Computed values

Compound & Symmetry & Case & Functional & Thermoelectric power for 10²¹ electrons/cm³ at 600 K assuming a relaxation time inversely proportional to the density of states [μV K⁻¹] & Seebeck coefficient α with DOS-proportional scattering at a p-type doping level of 10²¹ cm⁻³ and 600 K [μV K⁻¹] \\
\hline
CsNbF6 & R-3 & temperature: 600, doping: 21 & scattering in proportion to the density of states in r2SCAN with spin-orbit coupling & -249 & 314 \\
NiHfS2 & P3m1 & temperature: 600, doping: 21 & scattering in proportion to the density of states in r2SCAN with spin-orbit coupling & -78 & -18 \\